DFT results

We ran rev-vdW-DF2 on Ti(N(CH3)2)Cl adsorbed on Al-terminated γ-TiAl(110) and found that its Ti–Cl bond length in the adsorbate is 2.33 angstrom. When Ti(N(CH3)2)2(NH3)Cl2 adsorbed on N/Ti-terminated TiN(100) is calculated with rev-vdW-DF2, the Ti–Cl bond length in the adsorbate is 2.42 angstrom.